According to r2SCAN, PdTl [P6_3/mmc, #194] has a bulk modulus of 85 GPa.

According to r2SCAN+U, LiAgCo2O4 [P6_3/mmc, #194] has an energy of formation of -1.31 eV per atom.

At the r2SCAN, for the best-conducting or the mean polarisation level, Ca2Y6BiSe7 [Fm-3m, #225] (remark: above a zero of ε1 at 0.62 eV that is too damped to count) shows an energy of the lowest plasmon for the best-conducting or the mean polarisation of 15.29 eV.

According to r2SCAN+rVV10, (PH4)Cl·3HF [P1, #1] has a shear modulus of 6 GPa and a Young's modulus of 15 GPa.

At the r2SCAN level, GdAlSiO [R-3m, #166] shows a volume of 18.0 Å³ per atom.

According to HSE06, Pb2Te7O16 [C2, #5] has a theoretical least direct gap of 3.87 eV, a theoretical band gap with spin-orbit coupling of 3.80 eV, a density of 5.41 g/cm³ and an energy above competing phases of 61 meV/atom.

At the r2SCAN+rVV10 level, Ta4C3P [P6_3/mmc, #194] shows a net moment of 0.00 μB per atom.

At the phonons alone in r2SCAN, at 300 K level, YZrPd6 [P4/mmm, #123] shows a mean free path of electrons at 300 K in r2SCAN, with any correction for spin-orbit coupling of 41.1 nm and a phonon-limited resistivity at 300 K in r2SCAN, with any correction for spin-orbit coupling of 6.19 μΩ cm.

At the r2SCAN+rVV10 level, Mo2Re2N [R-3m, #166] shows a net moment of 0.00 μB per atom.

At the r2SCAN level, NiGaGe [F-43m, #216] (spin-orbit: if heavy) shows a resistivity at 300 K of a square wire 8 nm wide in r2SCAN, with any correction for spin-orbit coupling of 17.8 μΩ cm.

At the r2SCAN level, YHfN2Cl [P3m1, #156] shows an energy of formation of -2.08 eV per atom.

At the HSE06 level, ZnAlON [Pna21] shows a lattice thermal conductivity in its best direction at 300 K by the Boltzmann equation in HSE06 of 19.64 W/(m K).

At the PBEsol level, Zr2MoN2 [I4/mmm, #139] shows a volume of 12.8 Å³ per atom.

At the r2SCAN+D4 level, GaGeSe [R-3m] shows an energy above competing phases of 8 meV/atom.

At the optB86b-vdW level, Ti2CTe2 [R-3m, #166] shows a volume of 19.0 Å³ per atom.

At the r2SCAN level, the (001) surface of Cs4Hg3ZnIn2Al2Te12 [C2] shows a surface energy of 0.15 J/m².

At the r2SCAN level, GaAsO4 [Cmmm, #65] shows a shear modulus of 126 GPa and a Young's modulus of 317 GPa.

According to r2SCAN, a Pt3O4(320) slab [Pm-3n, #223] has a surface energy of 1.65 J/m².

At the strained cells' levels (r2SCAN, without spin-orbit coupling) level, Ga2Se5 [Pnn2, #34] (temperature: 900, bands: hse06, carriers: holes, doping: 19) shows a holes' deformation potential of 0.7 eV.

At the phonons at Γ and the response to a field (r2SCAN) level, GaSbTe [Pnma, #62] (temperature: 900, bands: hse06, carriers: holes, doping: 19) shows a static permittivity, as AMSET was given it of 10.8 and a polar phonon's effective energy of 21 meV.

At the r2SCAN+rVV10 level, CH2O2F2·HF [P-1, #2] shows an energy of formation of -1.50 eV per atom.

According to r2SCAN, a zinc-blende GaN(110) slab [F-43m, #216] has a surface energy of 2.02 J/m².

At the r2SCAN level, Cs7Rb2OTe [Cmcm, #63] shows a density of 2.36 g/cm³, an energy above competing phases of 75 meV/atom, a cohesive energy of 1.64 eV/atom and a states at Fermi level of 0.47 per eV per atom.

According to HSE06, ZnGa2ON2 [P3m1, #156] has a net moment of 0.00 μB per atom.